When a sheet of γ-InSe (R3m) (2 layers) is calculated with HSE06@PBE, the ionisation energy is 6.0 eV. When the PbCdTe2(11-20) surface (#166) (6.6 Å thin film) is calculated with optB86b-vdW, the ionisation energy is 4.7 eV.